Computed values

r2SCAN+SOC run on (010)-oriented monoclinic Au4La3Sn2 surface (space group C2/m), t_film = 4.7 Å (remark: doubtful) finished: DOS within ~0.2 eV of EF = 0.576 states/eV per atom
DFT-PBEsol run on AgSnBi (space group R-3m), neutral Ag-on-Sn antisite, 24-atom cell, from the pure elements finished: E_f = 0.45 eV
SCAN run on trigonal La3SSe2 (space group P-3m1), point defect I_S, site fraction 1/4 (remark: doubtful: it includes the strain energy of another functional's geometry) finished: substitution energy = 2.70 eV
evGW@r2SCAN run on alpha-arsenic telluride (space group C2/m), point defect Al_As (3-fold site), site fraction 1/12 (remark: doubtful: the step to a band edge, which was taken from another method's bands, may not hold here) finished: theoretical largest energy gap near the Fermi level = 0.825 eV, theoretical energy gap between occupied and unoccupied states = 0.825 eV [lab value: undoped As2Te3 (monoclinic, C2/m): band gap 1.0 eV (0 K)]
MACE-MPA-0 (machine-learned potential) run on monoclinic S4Se4Sn3Ta (space group P2/m), point defect v_Se⁰ (next to 3 Sn), 24-atom supercell, elemental reference states (remark: doubtful: it includes the strain energy of another functional's geometry) finished: E_f = 1.34 eV
rSCAN run on hexagonal C9Ca9SeTe2 (space group P-62m) finished: mean atomic volume = 20.0 Å³/atom
DFT-PBEsol run on cubic IrMnMoSi (space group F-43m) finished: magnetic moment per atom = 0.54 μB per atom
rVV10 run on monoclinic S3Se3TiZr2 (space group Cm) (remark: without LO-TO splitting) finished: top zone-centre optical mode = 319 cm-1